DFT results

Compound; Space group; Functional; Enthalpy of formation [eV atom⁻¹]
monoclinic Al4BaO8Pb; Pm, No. 6; HSE; -2.9
Sr4As2O; I4/mmm; r²SCAN; -1.9
monoclinic BeN4Si2Zn; Pc, No. 7; HSE; -1.1
cubic Ni5Sc; F-43m, No. 216; r²SCAN; -0.2